{"compound": "Rb2CdSnCl6", "space_group": "R-3", "system": "(10-10) surface, t_film = 8.7 Å", "method": "LDA", "ionization potential [eV]": 6.6}
{"compound": "In2GaAlSe6", "space_group": "C2/c", "system": "(0 0 1) surface, t_film = 10.5 Å", "method": "PBEsol", "ionization potential [eV]": 5.9}
{"compound": "BiSb2GaSe6", "system": "sheet", "method": "HSE06", "remark": "doubtful", "ionization potential [eV]": 5.7}
{"compound": "Bi3SeS3", "space_group": "P21/m", "system": "(0 1 0) surface, t_film = 7.7 Å", "method": "HSE06", "ionization potential [eV]": 4.8}
{"compound": "VOBr2", "space_group": "Immm", "system": "sheet, 1-layer slab", "method": "HSE06+D3(BJ)", "remark": "doubtful: this k-mesh is coarse for a metal", "ionization potential [eV]": 7.2}
{"compound": "La2SeF2Cl2", "space_group": "R-3m", "system": "sheet, 2 layers", "method": "rev-vdW-DF2", "ionization potential [eV]": 6.9}
{"compound": "Ba5Sb4", "space_group": "Cmce", "system": "(0 0 1) surface, t_film = 13.5 Å", "method": "LDA", "ionization potential [eV]": 2.2}
{"compound": "KMg2Cd2As3", "space_group": "R-3m", "system": "(11-20) surface, t_film = 11.0 Å", "method": "SOGGA", "ionization potential [eV]": 4.3}
{"compound": "CdHgS2", "space_group": "P3m1", "system": "(11-20) surface, 10.4 Å film", "method": "HSE12s", "ionization potential [eV]": 6.4}
{"compound": "Al2GaP2As", "space_group": "Imm2", "system": "(0 1 0) surface, t_film = 5.9 Å", "method": "rev-vdW-DF2", "ionization potential [eV]": 5.6}
{"compound": "Rb3OI", "space_group": "P63/mmc", "system": "(11-20) surface, t_film = 15.4 Å", "method": "HSEsol+SOC", "ionization potential [eV]": 2.6}
{"compound": "Hf3Zr2S9Te", "system": "sheet", "method": "PBEsol", "remark": "doubtful", "ionization potential [eV]": 5.2}
{"compound": "Ge4S2SeTe", "space_group": "R3m", "system": "(11-20) surface, t_film = 5.9 Å", "method": "PBEsol", "ionization potential [eV]": 4.8}
{"compound": "Ag2Ga2SSe3", "space_group": "C2", "system": "(100) surface, 5.4 Å film", "method": "PBEsol", "ionization potential [eV]": 5.9}
{"compound": "Sn2NiF6", "system": "Pt on the Ni site in a sheet, site fraction 1/4", "method": "LDA+U", "remark": "doubtful", "ionization potential [eV]": 6.4}
{"compound": "MgAg2SiSSe3", "space_group": "Cm", "system": "(010) surface, 8.1 Å film", "method": "r2SCAN", "ionization potential [eV]": 6.0}
{"compound": "Al5PSb4", "space_group": "R3m", "system": "(11-20) surface, t_film = 8.5 Å", "method": "LDA", "ionization potential [eV]": 5.0}
{"compound": "CsC", "space_group": "Pnma", "system": "(0 1 0) surface, t_film = 9.8 Å", "method": "vdW-DF2", "remark": "doubtful: the cells may differ in a second way, such as a distortion that only some of them made, so their differences needn't come from the stated change", "ionization potential [eV]": 3.3}
{"compound": "Bi2STeI2", "system": "sheet", "method": "HSE06", "remark": "doubtful", "ionization potential [eV]": 6.6}
{"compound": "GaB4As5", "space_group": "Imm2", "system": "(1 0 0) surface, t_film = 3.5 Å", "method": "LAK", "ionization potential [eV]": 5.6}
{"compound": "BSe", "space_group": "Fmm2", "system": "sheet, 4-layer stack", "method": "HSE06+D3", "ionization potential [eV]": 5.8}
{"compound": "NaTaN2", "space_group": "I-42d", "system": "(1 1 0) surface, t_film = 15.0 Å", "method": "r2SCAN", "ionization potential [eV]": 3.9}
{"compound": "SbSe2", "system": "sheet", "method": "mBEEF", "ionization potential [eV]": 5.5}
{"compound": "Tl2ReBr6", "space_group": "C2/m", "system": "sheet, 1 layer", "method": "vdW-DF2", "remark": "not the ground state", "ionization potential [eV]": 6.0}
{"compound": "InGaAlP3", "space_group": "Cc", "system": "(0 1 0) surface, t_film = 11.9 Å", "method": "v2-sregTM", "ionization potential [eV]": 5.5}
{"compound": "BiSF", "space_group": "P63mc", "system": "(11-20) surface, 6.0 Å film", "method": "PBEsol", "ionization potential [eV]": 5.6}
{"compound": "AsP5", "system": "neutral P antisite on the As site in a sheet, periodic cell with 30 atoms", "method": "sX-LDA", "remark": "doubtful", "ionization potential [eV]": 5.5}
{"compound": "CaPtH4", "system": "(001) film, ≈10-Å-thick layer with the outermost H substituted by F, indices in the ordered crystal's lattice basis", "method": "r2SCAN", "ionization potential [eV]": 5.0}
{"compound": "ZnAlSbTe", "space_group": "R3m", "system": "(11-20) surface, t_film = 4.3 Å", "method": "TM", "ionization potential [eV]": 5.3}
{"compound": "Li2TlMnBr6", "space_group": "P-1", "system": "(1 0 0) surface, t_film = 5.2 Å", "method": "r2SCAN", "remark": "doubtful: the cells may differ in a second way, such as a distortion that only some of them made, so their differences needn't come from the stated change", "ionization potential [eV]": 6.0}
{"compound": "LiMnF4", "space_group": "P21/c", "system": "(0 0 1) surface, t_film = 13.1 Å", "method": "HISS", "ionization potential [eV]": 9.8}
{"compound": "Mg2SeTe", "space_group": "R3m", "system": "(11-20) surface, 10.9 Å film", "method": "HSE06", "ionization potential [eV]": 6.3}